Calculations on BiSc4N2S in P-6m2 with r²SCAN yield a density of states at the Fermi level of 0.53 per eV per atom.
Calculations on trigonal As (arsenic) in #164 with r2SCAN+rVV10 yield a density of states at the Fermi level of 0.11 per eV per atom.
Calculations on orthorhombic HfZrCuSi4 in #63 with r²SCAN yield a density of states at the Fermi level of 0.25 per eV per atom.
Calculations on monoclinic VCr6Mn2 in #12 with r²SCAN yield a density of states at the Fermi level of 0.62 per eV per atom.
Calculations on tetragonal ScTaSbO6 in #102 with r²SCAN yield a density of states at the Fermi level of 0.16 per eV per atom.
With r²SCAN, we obtain for Ti10BSb6 in P-31m a density of states at the Fermi level of 0.67 per eV per atom.
Calculations on SrMg2InSn in I4mm with r²SCAN yield a density of states at the Fermi level of 0.24 per eV per atom.
With r²SCAN, we obtain for Sc6Ir5Ga in Immm a density of states at the Fermi level of 0.18 per eV per atom.
With r²SCAN, we obtain for Pd3PtSe4 in P42/m a density of states at the Fermi level of 0.042 per eV per atom.
With r²SCAN, we obtain for rhombohedral Sr2Pd2Au15 in #166 a density of states at the Fermi level of 0.30 per eV per atom.
Calculations on tetragonal LuHfH4 in #123 with r²SCAN yield a density of states at the Fermi level of 0.12 per eV per atom.
With r²SCAN, we obtain for Ti3Ir in Fm-3m a density of states at the Fermi level of 0.55 per eV per atom.